We ran DFT (LDA) on antipolar orthorhombic Pbca HfO$_{2}$ with a tin cation fraction of 6.25% (clamped to the polar phase's (001) plane at 0% biaxial strain, in its own lowest orientation, one quasi-random Hf30Sn2O64 cell) (remark: not checked against measurements) and found that its energy relative to the polar orthorhombic Pca2_1 film is -16.8 meV per formula unit. When a surface In atom (bonded to 5 O, and to Cl of the adsorbate; 1.3 Å below the adsorbate-free surface's top heavy atom) beside intact adsorbed MoO2Cl2 on bare bixbyite In2O3(111) (coverage 0.56 per nm²) is calculated with PBEsol ΔSCF on r2SCAN+rVV10 geometries (remark: its lab check passed, but had no case like this; at best metastable, as a reacted form is lower), the indium 3d5/2 core-electron binding energy shift (ΔCEBE) from the same level in the substrate is 0.48 eV. When a manganese–cadmium defect pair ($\mathrm{Mn_{Ga}}$–$\mathrm{Cd_{Ga}}$) in wurtzite GaN [P6$_{3}$mc, #186] (charge 0, spin 3/2, about Cs symmetry, nucleus: Cd with 4 N at 2.16 to 2.26 Å, part of the defect, 3.21 Å from the atom with the most spin) is calculated with PBEsol on HSE06 geometries (remark: the isotropic part lacks core polarization), the ¹¹¹Cd isotropic hyperfine coupling constant is -19.5 MHz and the axial part (A∥ − a$_{iso}$)/2 of the cadmium-111 hyperfine interaction is -0.51 MHz. When vacancy-mediated indium diffusion in ScAl [Pm$\bar{3}$m, #221] (starting from In on Sc's site and a vacancy of Sc, whose lowest pair has In moved to Al's site) is calculated with DFT (r2SCAN) (remark: not checked against measurements; the whole cell distorts, so it may depend on the cell's size; an upper bound; activation energies built on it missed their lab check), the barrier to long-range 3D migration is 1.67 eV and the E$_{saddle}$,max (solute hops) − E$_{min}$ (solute–vacancy pair) is 1.30 eV. We ran ωB97X-D3(BJ) on the metathesis reaction SiF(CH$_{3}$)$_{3}$ + Al(CH$_{3}$)$_{3}$ → Si(CH$_{3}$)$_{4}$ + Al(CH$_{3}$)$_{2}$F in the gas phase and found that its first reactant's reacting Si–F bond length is 1.62 Å, its Si–F Mayer bond order in the first reactant (reacting bond) is 1.07, its Hirshfeld charge q_Si in reactant 1 is 0.45 e, its length of the aluminum–carbon bond that reacts in the second reactant is 1.96 Å, its Mayer bond order of the reacting Al-C bond in the second reactant is 1.05 and its Al Hirshfeld charge (reactant 2) is 0.59 e. When diffusion of the pair of substitutional F and a vacancy on N sites along the Σ5 (310)[001] symmetric tilt grain boundary in rock-salt TiN is calculated with DFT (r2SCAN) (remark: not checked against measurements), the segregation energy relative to the same defect in bulk TiN (negative = favourable) is -1.89 eV. We ran r2SCAN+rVV10 on the band of the Si-O stretch of O bonded to Hf and Si (mixed with the Hf-O stretch of O bonded to Hf and Si; one mode per cell) at the reacting site after the step O-HfCl(OH)2* + H2O → O-Hf(OH)3* + HCl (earlier: HfCl4 binds at O-H and loses Cl as HCl, then H2O replaces the grafted group's Cl with OH, releasing HCl (twice)) on (101)-oriented alpha-cristobalite SiO$_{2}$ with 4.9 Q3 Si-OH surface sites per nm² (1.6 nm² cell) (remark: such values missed their lab check in r2SCAN+rVV10; the product may have lower forms) and found that its harmonic frequency is 1050 1/cm and its harmonic wavenumber with deuterium substituted for hydrogen is 1046 1/cm. When an In atom (neighbours O at 2.06, 2.11, 2.13, 2.25, 2.29 and 2.62 Å; nearest metal Ga at 2.92 Å; 5.06 Å from the defect) at an O vacancy holding one H (charge 0; as H on metal; the missing O was bonded to 2 Ga and 2 Zn; nearest metals Ga at 1.8 Å, Zn at 1.8 Å, Zn at 2.5 Å, Ga at 2.6 Å and Zn at 3.3 Å) in amorphous In-Ga-Zn oxide (In:Ga:Zn = 1:1:4) is calculated with HSE06 on r2SCAN geometries (remark: not checked against measurements; a learned potential made the glass; it may ionize in a larger cell; this method's Ga and In couplings were 30 to 70% too small in two measured radicals; the isotropic part lacks core polarization; this form is never the stable one in HSE06), the a$_{iso}$(¹¹⁵In) is 72.2 MHz, the ¹¹⁵In A-tensor principal value (smallest by absolute value) is 70.7 MHz, the A$_{mid}$(¹¹⁵In) (hyperfine principal value of intermediate magnitude) is 70.7 MHz and the A$_{max}$(¹¹⁵In) (hyperfine principal value of largest magnitude) is 75.1 MHz. We ran DD-RSH-CAM + a hydrogenic model with r2SCAN's band mass on a potassium interstitial ($\mathrm{K_{i}}$) in 2H-MoSe$_{2}$ (remark: a lower state may be missing; this method missed its lab check) and found that its charge-state transition level (0/+1) referenced to the VBM is 1.33 eV and its donor ionization energy (0/+1) is 0.05 eV. When a substitutional phosphorus impurity at the silicon site ($\mathrm{P_{Si}}$) in sinoite (Si$_{2}$ON$_{2}$) is calculated with r2SCAN with HSE06 band edges (remark: an unsure finite-size correction; this method missed its lab check on levels), the zero-phonon transition energy for hole capture by the q = -3 defect is 5.43 eV, the reorganisation energy λ for hole capture by a centre of charge -3 is 1.26 eV, the average phonon energy ⟨ħω⟩ for hole trapping at a defect of charge -3 is 69 meV, the Huang–Rhys factor (lower bound) for hole capture in the -3 charge state is 18.2, the classical barrier for nonradiative hole capture in charge state -3 is 3.45 eV and the 300 K emission peak width (FWHM) for capture of a VBM hole by the -3 charge state is 0.74 eV. We ran r2SCAN on HSE06 geometries on an oxygen–titanium defect pair ($\mathrm{O_{i}}$–$\mathrm{Ti_{Hf}}$) in monoclinic HfO$_{2}$ [P2$_{1}$/c, #14] (charge +1, spin 1/2, about C1 symmetry, nucleus: O with 1 O at 1.36 Å, 1 Ti at 2.10 Å and 2 Hf at 2.35 to 2.37 Å, 1.36 Å from the atom with the most spin) and found that its e²qQ/h for ¹⁷O is -14.9 MHz and its Voronoi atomic spin population ρ is 0.196 electrons. We ran DFT (r2SCAN) on a regular Si-Si bond plus N near the Si$_{4}$O$_{5}$N$_{2}$-on-Si(001) interface (0.1 Å into the amorphous Si4O5N2 from interface 2) (remark: one site in one model; shallow levels aren't counted; the defect moves or rebonds away from this site) and found that its preferred charge state for a Fermi level at the Si valence-band edge is 0.00 e and its thermodynamically stable charge state for E$_{F}$ at the Si CBM is -1 e. When a substitutional hafnium impurity at the molybdenum site ($\mathrm{Hf_{Mo}}$) in Mo$_{2}$N [I4$_{1}$/amd, #141] is calculated with DFT (r2SCAN) (remark: not checked against measurements; the host's order may not be its lowest; the perfect host can distort, which makes this less sure; the ideal crystal is unstable in this method; may not be converged with the cell's size), the solution energy of Hf relative to bulk Hf and bulk Mo is -2.17 eV. When a substitutional magnesium impurity at the aluminum site ($\mathrm{Mg_{Al}}$) in theta-Al$_{2}$O$_{3}$ (charge +1, spin 1, on the Al site with 6 O at a mean 1.93 Å, about Cs symmetry, nucleus: Mg with 6 O at 1.94 to 2.12 Å, part of the defect, 2.11 Å from the atom with the most spin) is calculated with PBEsol on HSE06 geometries (remark: the isotropic part lacks core polarization), the A$_{iso}$(²⁵Mg) is 1.32 MHz and the ²⁵Mg axial hyperfine parameter b (A∥ = a + 2b) is 0.05 MHz. When a substitutional tin impurity at the carbon site ($\mathrm{Sn_{C}}$) in β-SiC (charge +3, 3 unpaired electrons, no free-carrier scattering, 1e20 defects/cm³) is calculated with r2SCAN + T-matrix and Boltzmann transport (remark: this method missed its lab check on dopants that give free carriers; leaves out scattering by the defect's spin or reorientation; may not be converged in the phonon mesh), the lattice thermal conductivity at 300 K with defect scattering from the mass difference only is 195 W m-1 K-1. When gaseous CClBrI2 (name: bromochlorodiiodomethane) is calculated with binary-encounter-Bethe (BEB) theory on G0W0 levels//ωB97X-D3(BJ) (remark: not checked against measurements), the total EI cross section (70 eV) is 20.2 Å², the total EI cross section (100 eV) is 18.7 Å², the total EI cross section (200 eV) is 13.9 Å², the total EI cross section (500 eV) is 7.68 Å² and the total EI cross section (1000 eV) is 4.55 Å². When a fluorine–aluminum defect pair ($\mathrm{F_{O}}$–$\mathrm{Al_{Si}}$) in zircon-type HfSiO$_{4}$ (in its lowest form at each charge) is calculated with hybrid DFT (HSE06) (remark: not checked against measurements), the P$_{min}$ (q = 0), lowest principal value of the elastic dipole tensor P$_{ij}$ (P > 0 for expansion) is 2.2 eV, the intermediate eigenvalue of the elastic dipole tensor in charge state 0 (positive for lattice expansion) is 6.4 eV and the highest principal component of the elastic dipole tensor, P$_{max}$ (charge state 0, positive for expansion of the host) is 12.2 eV. When a-In-Ga-O (In:Ga = 2:1) containing an O_i defect (mean over sites) is calculated with HSE06 (relaxed in HSE06) + transition-state theory with r2SCAN prefactors (remark: a learned potential made the glass; not checked against measurements; it may sooner change its charge at some sites; a lower hop is often missed), the decimal logarithm of the per-second rate at which the extra oxide ion moves on over the lowest barrier, charge -2, at 100 °C is 2.3, the decimal logarithm of the per-second rate at which the extra oxide ion moves on over the lowest barrier, charge -2, at 250 °C is 5.4 and the decimal logarithm of the per-second rate at which the extra oxide ion moves on over the lowest barrier, charge -2, at 400 °C is 7.1. We ran PBE0-D3(BJ)//ωB97X-D3(BJ) on the gas-phase protolysis Ir(CH2CHCHCH2)Cp + CH3OH → Ir(CH2CHCHCH2)(CH3O) + CpH (remark: the same calculation in ωB97M-V missed its lab check on transition metals' reaction enthalpies) and found that its Δ$_{r}$H(298 K) is 175.8 kJ mol⁻¹. We ran harmonic transition-state theory on rev-vdW-DF2 on the reaction O2* → 2 O* on Rh(211) precovered with 7.5 O per nm² (1.07 nm² cell) (remark: this method missed its lab check on clean surfaces' barriers; the layer rearranges into a higher form than its reference, and a lower one may exist; no saddle, as the path falls straight to the products) and found that its log10 of the reverse rate coefficient in s⁻¹ per surface site at 300 °C, for unit coverages of the reacting species is 0.9. When gaseous Si(O)MeF (name: fluoro(methyl)oxosilicon) is calculated with binary-encounter-Bethe (BEB) theory on G0W0 levels//ωB97X-D3(BJ) (remark: not checked against measurements), the position of the maximum in the electron ionisation cross-section is 87 eV. We ran DFT-PBEsol on interstitial S in alpha-quartz GeO2 [P3121] (in the lowest form on its migration path) (remark: a rival form or path lies close; not checked against measurements) and found that its min eig(P$_{ij}$), elastic dipole tensor, q = +2, E$_{F}$ − E$_{VBM}$ = 0 (positive for expansion) is 0.6 eV, its intermediate principal value of the elastic dipole tensor (positive = expansive) for charge state +2, Fermi level at the VBM is 3.0 eV and its largest eigenvalue of the defect force-dipole tensor at charge +2, with the Fermi level at the valence band edge (positive when the defect expands the lattice) is 10.9 eV. When polar orthorhombic (Pca21) ZrO2 with Sc on 6.25% of the cation sites and W on 3.12% of the cation sites (stress-free, one quasi-random Zr29Sc2WO64 cell, lowest unconstrained path found for polarization reversal in 32 formula units) is calculated with HSE06 on r2SCAN+rVV10 geometries, the calculated band gap E$_{g}$ (at the transition state) is 4.44 eV. We ran r2SCAN+rVV10 on rescaled rev-vdW-DF2 geometries on Si/Ti-terminated Ti$_{5}$Si$_{3}$(0001) with Cl in a subsurface interstitial position (2.1 Cl atoms/nm², most stable site 2.15 to 4.3 Å deep) (remark: the same calculation in rev-vdW-DF2 missed its lab check on pure metals; the slab may have a lower magnetic state) and found that its ΔE$_{abs}$ = E(host + Cl) + ½ E(H$_{2}$, gas) − E(host) − E(HCl, gas) is -0.89 eV and its relative energy (on-surface chlorine taken as zero) is 2.04 eV. We ran DFT (r2SCAN) on an In atom (bonded to 5 O; to 6 O without the defect; 3.21 Å from the defect) at interstitial H (charge -1; as H on metal; nearest metals In at 1.8 Å, In at 2.8 Å, Zn at 2.9 Å, Ga at 3.2 Å and In at 3.2 Å) in In-Ga-Zn oxide (amorphous, 10:1:1 metal atomic ratio) (remark: such values missed their lab check, which had only other elements; a learned potential made the glass; usually not the lowest form at this charge; includes a lasting rearrangement of the glass) and found that its ¹¹⁵In quadrupolar coupling constant C_Q is 229 MHz and its EFG tensor asymmetry is 0.77. We ran LC-ωPBE-D3(BJ)/SMD//B3LYP-D4 on Ge-Ge bond cleavage by F⁻ in the germanium cluster model GeH$_{2}$(GeH$_{3}$)-GeH$_{3}$ in water (4 further explicit waters, etchant at 1 mol/L, direct path with no adduct) (remark: this method missed its lab check; ωB97M-V's barriers for Ge and SiGe are far above those from measured etch rates) and found that its Δ‡G at 25 °C (greatest increase from the reactants or any preceding local minimum) is 166.6 kJ mol⁻¹ and its lg(k/s⁻¹) per bond from Eyring theory at 25 °C and c(etchant) = 1 mol/L is -16.4. When an Al atom (bonded to 3 O at 1.72 to 1.80 Å and 1 Al at 2.75 Å; 1.6 Å from the defect's centre; 0.4 Å into the amorphous Al2O3 from the interface) at an O vacancy (charge 0; 1.2 Å into the amorphous Al2O3 from the interface) in a stack of a-Al$_{2}$O$_{3}$-coated a-In$_{3}$GaZn$_{2}$O$_{8}$ is calculated with hybrid DFT (HSE06) (remark: one small model of the interface), the q_Al (IAO, ground state) is 1.00 e. When an yttrium–tantalum defect pair ($\mathrm{Y_{Hf}}$–$\mathrm{Ta_{Hf}}$) in ordered Hf$_{0.5}$Zr$_{0.5}$O$_{2}$ [Pc, #7] (polar orthorhombic phase, Hf and Zr in alternate (001) planes, charge +1, spin 1/2, about C1 symmetry, nucleus: O with 2 Hf at 2.06 to 2.11 Å and 1 Zr at 2.18 Å, 2.71 Å from the atom with the most spin) is calculated with hybrid DFT (HSE06) (remark: a lower, rearranged state exists), the p-projected spin magnetization within the atom's PAW sphere is 0.037 electrons. When the reaction of HF with Si(NH$_{2}$)$_{3}$(NHSiF$_{3}$) in water to give SiF$_{4}$ and Si(NH$_{2}$)$_{4}$ (undissociated molecules at 1 mol/L in pure water, no explicit solvent) is calculated with LC-ωPBE-D3(BJ)/SMD//B3LYP-D4 (remark: checked against only a few measurements; the continuum hydrates HF too weakly), the free energy of reaction ΔG$_{r}$ (T = 25 °C) is -23.5 kJ mol⁻¹. We ran DFT (r2SCAN) on (0001) cleavage through a layer of substitutional Ta on Ru sites in Ru [P6$_{3}$/mmc, #194] (7.9 Ta per nm² or 1 per 2 primitive cells of the plane, neutral cell, cut between atomic planes 2.13 Å apart) and found that its traction at a rigid opening displacement of 2.2 Å is 7.91 GPa. When an ordered monolayer of the phosphonic acid C6H7O3P (R-PO(OH)2 → RPO3H* + ½ H2, R = phenyl) on unmodified RuAl (110) surface (3.19 molecules per nm², 2 per cell) is calculated with rev-vdW-DF2 (remark: not checked against measurements; r2SCAN+rVV10's magnetism here may be an artefact; a ring has leant over, and binds through its carbons), the monolayer formation energy per molecule from the uncoated substrate and the vapor (negative values favorable) is -2.48 eV and the grafting energy per unit area from the vapour onto the ungrafted surface (negative = favourable) is -7.9 eV/nm². When a substitutional vanadium impurity at the carbon site in Si$_{2}$CN$_{4}$ [Aea2, #41] is calculated with DFT (r2SCAN) (remark: this charge state isn't settled), the QTAIM charge of the V atom with the defect in the -1 charge state is 1.80 e.